Within PBE0-D3(BJ) on r²SCAN+rVV10 geometries, the reaction La-O + CH3OH → La-OCH3 + H-O of one molecule with one La-O bond in La₂Si₂O₇ in non-crystalline form (one scissile bond of 2.36 Å picked for a low-energy TS, attacked La centre bearing 6 O, departing O bearing 1 Si and 2 La at 101° and 165° to the scissile bond) (remark: a learned potential made the glass) is found to have a calculated gap of the cell at Γ (before the molecule comes) of 6.68 eV, a calculated gap of the cell at Γ (with the molecule beside it, before it reacts) of 6.76 eV, a calculated gap of the cell at Γ (at the transition state) of 6.80 eV and a calculated gap of the cell at Γ (in the product) of 6.80 eV.

Within HSE06, a Si dangling bond (backed by three Si, a centre of the Pb family) with N in place of the Si near the interface of Si(001)/Si₂N₂O system (0.9 angstroms inside the silicon from interface 1) (remark: one site in one model) is found to have a net spin moment (charge state 0) of 0.00 μB, a length of the N atom's shortest bond, to Si (charge state 0) of 1.850 Å and an intrinsic atomic orbital (IAO) charge of the N atom (charge state 0) of -0.95 e.

The ligand transfer O* + NbCl5 → O-NbCl4* + Cl*, which hands Cl to a top Al atom (originally bonded to 3 O) on clean surface of amorphous Al₂O₃ (surface unit cell of 1.11 nm²) was studied in ωB97M-V//r²SCAN+rVV10 (remark: not checked against measurements; one patch of a glass that a learned potential made), where its reaction energy (from the separated reactants to the product) equals -2.44 eV.

the gas-phase ion-pair formation e⁻ + HfF(NMe2) → HfF⁻ + NMe2⁺ (rearranged) + e⁻ was studied in B2GP-PLYP-D3(BJ)//ωB97X-D3(BJ) (remark: not checked against measurements), where its thermochemical threshold energy at 0 K equals 9.72 eV.

Within r²SCAN+rVV10, a 6-atom Au cluster on bare CoSi₂(111), ending in a Si-Co-Si trilayer (lowest-energy isomer identified, without surface reaction) (remark: this method missed its lab check) is found to have a binding energy per atom against isolated adatoms (positive if bound) of -0.34 eV, an energy per atom relative to the bulk metal of -0.01 eV, a binding energy per atom against free atoms (positive if bound) of 3.82 eV, an energy to split into adsorbed clusters of 4 and 2 atoms of 0.00 eV and an energy to split into adsorbed clusters of 3 and 3 atoms of 0.07 eV.

Within r2SCAN, the phosphorus-phosphorus pair (PN–PN) in wurtzite gallium mononitride (charge +2, Cs symmetry, local vibrational mode: the highest of 4, mainly a stretch of Ga-P, in a phonon gap) is found to have a share of the mode's kinetic energy (on the defect's P) of 0.42, a share of the mode's kinetic energy (on a P 2.33 Å from the defect's P) of 0.31, a share of the mode's kinetic energy (on a Ga 2.25 Å from the defect's P) of 0.16 and an angle of the motion from the c axis (for the defect's P) of 64 degrees.

an W atom inserted into amorphous Ta₃N₅ (q = +4 e, Fermi level in mid-gap, arithmetic mean over the global-minimum sites of the cells) was studied in HSE06 on r²SCAN geometries (remark: not checked against measurements; a learned potential made the glass; charge or spin leaves the guest in some cells; the glass settled further in some cells; an electronic state is unsure), where its solution energy (against a free W atom) equals -11.70 eV.

Within r²SCAN+rVV10, the 16-formula-unit cell of α-PbO₂-phase TiO₂ containing 1 In and 1 Ta in place of Ti atoms (most stable arrangement identified, P1 cell fully relaxed at 0 GPa) (remark: not checked against measurements; the α-PbO2-type cell's phonons weren't tested) is found to have a shortest lattice constant of 4.568 Å, a middle lattice constant of 4.925 Å, a longest lattice constant of 5.537 Å, a volume per formula unit of 31.14 Å³ and a largest displacement from an ideal site of 0.21 Å.

Within ωB97M-V/C-PCM//B3LYP-D4, the breaking of the Si–C bond in Si(OH)₃-CH₂SiH₃ (model cluster for SiC or SiCO) by aqueous HF (3 further explicit waters, etchant at 1 mol/L, a second alternative to the lowest path found, direct path with no adduct) (remark: this method missed its lab check) is found to have a Gibbs energy barrier at 25 °C (largest rise from the reactants or any minimum reached first) of 168.2 kJ/mol.

tetragonal SiO₂ (silicon(IV) oxide) (space group P4₁2₁2) (α-cristobalite, uniaxial tension along [110], other stresses relaxed) was studied in PBEsol (remark: the same calculation in r2SCAN missed its lab check; in r2SCAN an instability sets in before the peak), where its ideal tensile strength (first peak of the true stress) equals 60.9 GPa.

Within HSE06, W on Ga's site near the interface of amorphous Al2O3 on amorphous InGaZnO4 (0.6 Å into the amorphous InGaZnO4 from interface 2, at a site bonded to 5 O) (remark: one site in one model) is found to have a net spin moment (charge state +2) of 1 μB, a length of the W atom's shortest bond, to O (charge state +2) of 1.804 Å, an intrinsic atomic orbital (IAO) charge of the W atom (charge state +2) of 1.85 e and a largest Hirshfeld spin of one atom, on W (charge state +2) of 0.74 μB.

Within r²SCAN on HSE06 geometries, a scandium dopant on a hafnium site (ScHf) in orthorhombic HfO₂ (hafnium(IV) oxide) (space group Pca2₁) (charge 0, spin 1/2, about C1 symmetry, nucleus: Sc with 7 O at 2.11 to 2.31 Å, part of the defect, 2.16 Å from the atom with the most spin) (remark: a lower, rearranged state exists; the electron may be partly the host's own) is found to have a net spin on the atom (in its Voronoi cell) of -0.012 electrons.